In2BiSbSe4Te2 in Cm by HSE06+D3(BJ) → V/N 26.9 Å³/atom
intermetallic Ti₃TaIn₂ in P4/mmm, external pressure of 2.5 GPa by DFT (LDA) → mean density of states in a window of roughly ±0.2 eV centred on EF 0.721 states/eV per atom
MgZnCuInS₄ in I4̄, strained +4.5% in shear between [001] and [110] by revPBE0 → calculated band gap 2.93 eV
intermetallic MgCaScIn in F4̄3m by SG4 → V/N 24.7 Å³/atom
intermetallic CaMg₃Au₄ in P4/mmm by DFT-PBEsol → lowest zone-center optical phonon frequency (negative if imaginary) 20.25 cm⁻¹
zirconium platinum silicide (Zr₂PtSi₂) in Immm by PET-OMat-S (machine-learned potential) → V/N 17.1 Å³/atom
Ru2Pt in I4/mmm by RPA@r²SCAN → E_form -0.02 eV/atom
lead germanide (Pb₂Ge₃) in R3̄m by hybrid DFT (HSE06) → calculated band gap 0.00 eV
Al₂NP in Cm, -1% uniaxial deformation along [100] by sX-LDA → calculated minimum direct band gap 0.587 eV
InHCl in Immm by DFT (r2SCAN) (remark: doubtful: it relaxed to a cell whose proportions differ from the given one's by over 8%) → V/N 33.7 Å³/atom
TiSi₂C₃ in P3m1 by TM → E_form -0.18 eV/atom
Cd2Zn6S5Se3 in P3m1 by r²SCAN+SOC → calculated minimum direct band gap 1.228 eV